r2SCAN shifted to the HSE06 gap gives Zr2TiNi4Sb4 (I-42m) a computed onset energy in excess of the band gap Eg of 0.60 eV, a direct optical absorption onset E_onset at 10 μm⁻¹ of 1.64 eV, an α at 589 nm (direct transitions only) of 63 per μm and an ideal PCE at 0.5 μm absorber thickness (direct transitions only) of 14.2 %.

r2SCAN+rVV10 shifted to the HSE06 gap gives CsSnI2Cl (Cm) a computed onset energy in excess of the band gap Eg of 0.04 eV, a direct optical absorption onset E_onset at 10 μm⁻¹ of 1.71 eV, an α at 589 nm (direct transitions only) of 22 per μm and an ideal PCE at 0.5 μm absorber thickness (direct transitions only) of 22.6 %.

r2SCAN+U shifted to the HSE06 gap gives monoclinic MnNa₄TeO₆ (C2) a computed onset energy in excess of the band gap Eg of 1.35 eV, a direct optical absorption onset E_onset at 10 μm⁻¹ of 5.30 eV, an α at 589 nm (direct transitions only) of 0.00 per μm and an ideal PCE at 0.5 μm absorber thickness (direct transitions only) of 1.7 %.

r2SCAN shifted to the HSE06 gap + spin-orbit coupling predicts that Ag3BiSe3 (R3c) has a computed onset energy in excess of the band gap Eg of 0.71 eV, a direct optical absorption onset E_onset at 10 μm⁻¹ of 1.93 eV, an α at 589 nm (direct transitions only) of 24 per μm and an ideal PCE at 0.5 μm absorber thickness (direct transitions only) of 12.7 %.